Calculated properties

Calculations on the 180° DW parallel to (11-20) in R3c LiTaO3 (180° Y wall under -1% basal-plane biaxial strain) with r2SCAN meta-GGA yield a δDW (2ξ of tanh profile) of 2.8 Å.
With r2SCAN+rVV10, we obtain for the 180° domain wall on the (110) plane in tetragonal PbTiO3 (held at its room-temperature lattice) (remark: this method missed its lab check) a δDW (2ξ of tanh profile) of 2.8 Å.
Calculations on the 180° DW parallel to (10-10) in R3c LiNbO3 (ferroelectric X wall, ε1 = ε2 = +2% (axis 3 polar)) with r2SCAN+rVV10 yield a δDW (2ξ of tanh profile) of 2.2 Å.